manganese at the Σ5 (310)[001] symmetric tilt grain boundary in fcc iridium, solute replacing Ir at 2.3 Å from the GB plane, coverage of 1 atom per 0.94 nm² by r2SCAN meta-GGA (remark: this method missed its lab check) → energy of the segregated solute minus that of the solute on a substitutional site in bulk Ir 0.01 eV